Simulation summary

1. Si-Si bond cleavage in Si(SiH₃)(OH)₂-SiH₃ (a cluster model of silicon) by F⁻ in aqueous solution, plus 4 explicit H2O, etchant conc. 1 M, proceeding associatively: ωB97M-V/SMD//B3LYP-D4 (remark: this method missed its lab check) electronic energy of the reactant complex relative to the separated reactants -53.8 kJ/mol, electronic energy of the first transition state relative to the separated reactants (Si-F forms) -30.8 kJ/mol, electronic energy of the first intermediate relative to the separated reactants (adduct) -48.7 kJ/mol, electronic energy of the second transition state relative to the separated reactants (Si-Si breaks) -33.9 kJ/mol, electronic energy of the second intermediate relative to the separated reactants (with the bond broken and a new group on the center) -43.7 kJ/mol, electronic energy of the third transition state relative to the separated reactants (H transfer) -34.2 kJ/mol